Simulation summary

AsH3 adsorption on clean P4_2/mnm TiO2(110), associative (non-dissociative) adsorption at 0.87 nm⁻² by r2SCAN+rVV10 → length of the shortest adsorbate-to-surface As-Ti bond 2.83 Å, largest adsorption-induced change in As-H bond length -0.013 Å
AsH3 on the bare (001) surface of TiSi2 in the C54 structure, associative (non-dissociative) adsorption at 0.64 nm⁻² by r2SCAN+rVV10 (remark: the thin slab distorts; the surface is metastable, as it has a lower form; at best metastable, as a reacted form is lower in r2SCAN+rVV10) → length of the shortest adsorbate-to-surface As-Ti bond 2.68 Å, largest adsorption-induced change in As-H bond length -0.008 Å